DFT results

crystal & system & method & remark & result \\
\hline
TiN(001) on In$_2$O$_3$(110) (bixbyite type) & - & r2SCAN+rVV10 & this method failed a lab check: a work of adhesion's change between two substrates & ideal work of separation (W$_{sep}$) 1.86 J m⁻²; min(W$_{sep}$, 2γ_metal) 1.86 J m⁻²; Young contact angle θ$_Y$ 87 degrees \\
Rh(001) on B-type pentoxide-structured Ta$_2$O$_5$(111) & - & r2SCAN+rVV10 & this method failed a lab check: a work of adhesion's change between two substrates & ideal work of separation (W$_{sep}$) 1.43 J m⁻²; min(W$_{sep}$, 2γ_metal) 1.43 J m⁻²; Young contact angle θ$_Y$ 122 degrees \\
AgInS$_2$(110) [I$\bar{4}$2d] with an InGaP$_2$(112) [P$\bar{4}$m2] [zincblende (110)] overlayer, lattice match 2 & - & r2SCAN+rVV10 with HSE06 band edges & not checked against measurements & valence-band edge of InGaP$_2$ above that of AgInS$_2$ 0.47 eV; conduction-band edge of InGaP$_2$ above that of AgInS$_2$ 0.80 eV \\
P41212 SiO2(101) on P-3m1 Ba5Ta4O15(0001) & - & r2SCAN+rVV10 with HSE06 band edges & - & valence-band edge of SiO$_2$ above that of Ba$_5$Ta$_4$O$_{15}$ -3.75 eV; conduction-band edge of SiO$_2$ above that of Ba$_5$Ta$_4$O$_{15}$ -0.55 eV \\
CuS$_2$/diamond(110) & - & r²SCAN & - & interface energy 4.04 J m⁻² \\
YPt$_3$/GaP(100) & - & r²SCAN & - & interface energy 0.35 J m⁻² \\
ReSi/Si(111), with segregated N & - & r²SCAN & - & interface energy 0.42 J m⁻² \\
F-43m SiGe(110) on Pmc21 AlInN2(100) [wurtzite (11-20)] & - & r2SCAN+rVV10 & - & separation work 2.14 J m⁻²; minimum atom–atom distance between film and substrate 1.71 Å; interfacial dipole 1.08 eV \\
In$_{0.5}$Al$_{0.125}$Ga$_{0.375}$P/AlAs interface grown on AlAs(001) & - & HSE06 with spin–orbit coupling & - & conduction-band edge of AlAs above that of In$_{0.5}$Al$_{0.125}$Ga$_{0.375}$P -0.062 eV; valence-band edge of In$_{0.5}$Al$_{0.125}$Ga$_{0.375}$P above that of AlAs -0.012 eV; theoretical E$_g$(In$_{0.5}$Al$_{0.125}$Ga$_{0.375}$P) 2.067 eV; theoretical E$_g$(AlAs) 1.992 eV \\
β-Al$_{1.25}$In$_{0.5}$Ga$_{0.25}$O$_3$/β-(Al$_x$Ga$_{1-x}$)$_2$O$_3$ (x = 0.25) interface grown on β-Al$_{0.5}$Ga$_{1.5}$O$_3$(001) & - & a dielectric-dependent hybrid with spin–orbit coupling & this method failed a lab check: barrier for holes & valence-band edge of β-Al$_{1.25}$In$_{0.5}$Ga$_{0.25}$O$_3$ above that of β-Al$_{0.5}$Ga$_{1.5}$O$_3$ -0.016 eV \\
TiCo$_2$Ga/GaN(000$\bar{1}$) & - & r2SCAN with HSE06 band edges & this method failed its lab check & Φ$_{Bn}$ 1.00 eV; Φ$_{Bp}$ 2.16 eV \\
Ir(110) [Fm$\bar{3}$m]/La$_2$O$_3$(0001) [P$\bar{3}$m1] contact & - & r2SCAN+rVV10 with HSE06 band edges & this method failed a lab check: a barrier's change between two metals on one substrate & Φ$_{Bn}$ 2.71 eV; Φ$_{Bp}$ 2.57 eV \\
Ti host with Si solute at T = 400 K & - & r²SCAN & - & grain boundary segregation free energy -0.219 eV; most negative segregation energy -0.228 eV; misfit volume ΔV -7.169 Å3 \\
Ta$_5$Si$_3$/Si(111), with segregated La & - & r²SCAN & - & interface energy 1.00 J m⁻² \\
NiSb$_2$(010) [Pnnm]/Ba$_5$Ta$_4$O$_{15}$(0001) [P$\bar{3}$m1] contact & - & r2SCAN+rVV10 with HSE06 band edges & this method failed a lab check: a barrier's change between two metals on one substrate & Φ$_{Bn}$ 1.93 eV; Φ$_{Bp}$ 2.42 eV \\
interface between a-Al$_2$Zr$_2$O$_7$ and 1L-WS$_2$ & - & dielectric-dependent PBE0 & a learned potential made the glass; this method failed its lab check & theoretical insulator band gap 6.333 eV \\
P63/mmc Ti2AlC(0001) on P63mc ZnO(10-10) & - & r2SCAN+rVV10 & this method failed a lab check: work of separation & separation work 3.59 J m⁻² \\
Sc/3C-SiC(100) & - & r2SCAN with HSE06 band edges & this method failed its lab check & Φ$_{Bn}$ 0.19 eV; Φ$_{Bp}$ 2.04 eV \\
BiVO$_4$(010) [C2/c] on a Zr$_3$GeO$_8$(001) [I$\bar{4}$2m] substrate & - & r2SCAN+rVV10 & - & separation work 2.06 J m⁻²; minimum atom–atom distance between film and substrate 2.22 Å; interfacial dipole 0.10 eV \\
PtSSe on PtTeSe & - & r2SCAN+rVV10 with HSE06 band edges & this method failed a lab check: barrier for holes & valence-band edge of PtTeSe above that of PtSSe 0.433 eV \\
LaZn$_5$/AlGaN$_2$(10$\bar{1}$0) & - & r²SCAN & - & interface energy 1.04 J m⁻² \\
crystalline Ti$_3$Zr/a-Al$_2$O$_3$, interfacial oxygen 7 nm⁻² & - & r²SCAN & a learned potential made the glass & separated-electrode WF 3.360 eV; unrelaxed W$_{sep}$ 2.130 J m⁻² \\
Ir_Ni at the NiSi(010)/Si(001) interface & impurity sheet density 1.69×10¹⁴ cm⁻² & r²SCAN & an idealized interface; this method failed its lab check & segregation energy from bulk NiSi -0.45 eV; n-SBH shift relative to the undoped interface 0.05 eV \\
Ba$_2$TiO$_4$(10$\bar{1}$) [P2$_1$/c] on a CrSi$_2$(10$\bar{1}$0) [P6$_2$22] substrate & - & r2SCAN+rVV10 & - & minimum atom–atom distance between film and substrate 1.69 Å \\
Ta$_2$Te$_3$(20$\bar{1}$) [C2/m] on a Sb$_2$TeSe$_2$(0001) [R3m] substrate & - & r2SCAN+rVV10 & - & minimum atom–atom distance between film and substrate 3.51 Å \\
ScAs(100) [Fm$\bar{3}$m] on an AgGaS$_2$(110) [I$\bar{4}$2d] substrate & - & r2SCAN+rVV10 & this method failed a lab check: work of separation & separation work 0.97 J m⁻² \\
Ni/c-BN(110) & - & r2SCAN with HSE06 band edges & this method failed its lab check & Φ$_{Bn}$ 3.06 eV; Φ$_{Bp}$ 2.72 eV \\
Hf$_3$Rh$_5$/Ge(100) & - & r²SCAN & - & interface energy 0.70 J m⁻² \\
PtIn$_2$/4H-SiC(0001) & - & r2SCAN with HSE06 band edges & this method failed its lab check & Φ$_{Bn}$ 1.49 eV; Φ$_{Bp}$ 1.64 eV \\
GaSe(0001) [P6$_3$/mmc] on a Tb$_2$O$_2$Te(101) [I4/mmm] substrate & - & r2SCAN+rVV10 & - & separation work 0.40 J m⁻²; minimum atom–atom distance between film and substrate 3.18 Å; interfacial dipole 0.62 eV \\
Ni2Si on BP(110) & - & r2SCAN with HSE06 band edges & this method failed a lab check: a barrier's change between two contacts on one III–V crystal; this method failed a lab check: a barrier's change between two nitrides or other such compounds on Si or Ge & Φ$_{Bn}$ 1.27 eV; Φ$_{Bp}$ 0.68 eV \\
SiC$_2$N$_4$(111) [Pn$\bar{3}$m] with a Rb$_2$O(111) [Fm$\bar{3}$m] overlayer & - & r2SCAN+rVV10 with HSE06 band edges & - & valence-band edge of Rb$_2$O above that of SiC$_2$N$_4$ 1.93 eV; conduction-band edge of Rb$_2$O above that of SiC$_2$N$_4$ -0.89 eV \\